DFT results

| Crystal | Space group | System | experiment | Method | Remark | Result |
|---|---|---|---|---|---|---|
| tetragonal Pb3HfTi2O9 | No. 123 | - | - | DFT (r2SCAN) | - | hole mass (harmonic mean over directions) 0.446 m_e |
| fcc Co | - | - | saturation moment per atom = 1.7 μB (close-packed cubic) | DFT (r2SCAN) | - | net moment 1.81 μB per atom |
| trigonal Sr3HfTi2O9 | No. 164 | +1.5% biaxial strain in the (0001) plane | - | DFT (PBEsol) | - | strain normal to the (0001) plane -1.063 % |
| monoclinic Zr6TiGeO16 | No. 5 | -2.4% biaxial strain in the (001) plane | - | DFT (PBE) | - | volume 11.2 Å³ per atom |
| zinc-blende InP | - | +1.2% biaxial strain in the (001) plane | unstrained InP (F-43m): band gap = 1.35 eV (300 K) | DFT (PBEsol) | - | calculated smallest direct gap 0.435 eV |
| orthorhombic BAlNSb | No. 25 | at 12 GPa | - | DFT (PBEsol) | - | longest distance from N to its first shell of neighbours 1.559 Å; change in volume -9.973 % |
| tetragonal Fe2Co3Ga | No. 123 | +1.5% biaxial strain in the (100) plane | - | DFT (PBEsol) | - | volume 11.3 Å³ per atom |
| SbAlSe2Te | - | atomically thin sheet | - | DFT (PBE) | - | work function 5.32 eV |
| SnGe3S2Se2 | Pm | - | - | DFT (r2SCAN) | - | calculated band gap 1.19 eV |
| rhombohedral AlB5N6 | No. 155 | +2% biaxial strain in the (0001) plane, other dimensions held | - | PBE+D3(BJ) | - | hole mass (harmonic mean over directions) 1.028 m_e; energy relative to the unstrained cell 22.34 meV/atom; mean in-plane stress, positive in tension 18.01 GPa |
| monoclinic Zn2SO | No. 8 | +1.5% shear strain between [001] and [100] | ZnO0.5S0.5 (alloy): band gap = 2.6 eV (film) | HSE06@PBE | - | calculated band gap 2.66 eV |
| monoclinic YAl4N5 | No. 12 | - | - | DFT (PBEsol) | - | bulk modulus 186 GPa |
| tetragonal CuS | No. 131 | - | - | PW91 | - | density of states within about 0.2 eV of the Fermi level 0.390 states/eV per atom; mean Fermi velocity 6.233 10⁵ m/s |
| tetragonal Al5GaN6 | No. 123 | - | - | MS2 | doubtful: it includes the strain energy of another functional's geometry | energy of formation -1.11 eV per atom |
| tetragonal Ba2SrTi3O9 | No. 99 | -0.8% biaxial strain in the (001) plane | - | revPBE | - | volume 13.4 Å³ per atom |
| trigonal Mo2TeSe | No. 156 | - | - | optB88-vdW | - | energy of formation 0.19 eV per atom |